Calculated properties

GaN(0001), with three F for every four top Ga atoms, etch step *GaF2 + HF(g) → *GaF2-F + H (on 1 N) (HF splitting its H-F bond), 1.05 nm² cell; ωB97M-V//r2SCAN+rVV10 (remark: not checked against measurements; other bonds change too; the polar slab has an unscreened field; the product isn't quite the equation's); Ea,rev 0.69 eV
bare TiO₂-terminated tetragonal SrTiO₃(001), etch step *TiCl + HCl(g) → *TiCl-Cl + H (on 1 O) (HCl splitting its H-Cl bond; once the site has reacted with 1 HCl), 1.21 nm² surface cell; rev-vdW-DF2//r2SCAN+rVV10 (remark: not checked against measurements; a higher saddle may lie on the way; other bonds change too; the product isn't quite the equation's; the saddle covers only a later part of the step; the saddle covers only part of the step; the saddle may be that of another motion); Ea,rev 1.09 eV
pristine GaAs(110), etch step *GaF + HF(g) → *GaF-F + H (on 1 As) (HF splitting its H-F bond; once the site has reacted with 1 HF), 1.35 nm² surface cell; RPBE//r2SCAN+rVV10 (remark: not checked against measurements; a higher saddle may lie on the way; other bonds change too; the product isn't quite the equation's; the saddle covers only a later part of the step; the saddle covers only part of the step); activation energy of the reverse reaction 0.54 eV
O vacancy close to the Si(001)/HfO₂ interface, 6.5 Å into the amorphous HfO2 from interface 1, the upper (001) face of Si against HfO2, total charge +2, reaction: H in the O vacancy + H on a nearby anion → the vacancy + H2; r²SCAN (remark: one path at one site in one model; the end was held apart, and is no minimum; the H2 is bound to the site; a doubtful saddle; no saddle lies above both ends; not checked against measurements); activation energy of the reverse reaction 0.00 eV